Within PBEsol+DMFT, CaNi2O3 (Immm) is found to have a largest lasting moment of a d shell in the paramagnet of 1.892 μB and a largest instantaneous moment of a d shell of 1.922 μB. Sc3NiZn2 (P4/mmm) was studied in PBEsol+DMFT, where its largest lasting moment of a d shell in the paramagnet equals 0.062 μB, its largest instantaneous moment of a d shell equals 1.019 μB and its mass enhancement of the quasiparticles equals 1.042. Gd2MoO2 (I4/mmm) (-1% uniaxial strain along [001]) was studied in PBEsol+DMFT, where its largest lasting moment of a d shell in the paramagnet equals 4.099 μB and its largest instantaneous moment of a d shell equals 4.210 μB. Within PBEsol+DMFT, TlCuRb$_2$F$_6$ (Fm-3m) is found to have a largest lasting moment of a d shell in the paramagnet of 0.792 μB and a largest instantaneous moment of a d shell of 0.989 μB. Nb$_2$GeAs$_3$ (P-4m2) was studied in PBEsol+DMFT, where its largest lasting moment of a d shell in the paramagnet equals 0.058 μB, its largest instantaneous moment of a d shell equals 1.711 μB and its mass enhancement of the quasiparticles equals 1.064. Within PBEsol+DMFT, Al2VCr2N5 (R3m) is found to have a largest lasting moment of a d shell in the paramagnet of 2.824 μB and a largest instantaneous moment of a d shell of 3.039 μB. Within PBEsol+DMFT, CrCa$_3$N$_3$ (Cmcm) (on the lattice of Ca3TiN3) is found to have a largest lasting moment of a d shell in the paramagnet of 0.972 μB, a largest instantaneous moment of a d shell of 1.854 μB and a mass enhancement of the quasiparticles of 3.506. Within PBEsol+DMFT, AlFeSi$_2$ (Cmcm) (+4.5% uniaxial strain along [001]) is found to have a largest lasting moment of a d shell in the paramagnet of 0.137 μB, a largest instantaneous moment of a d shell of 1.584 μB and a mass enhancement of the quasiparticles of 1.177.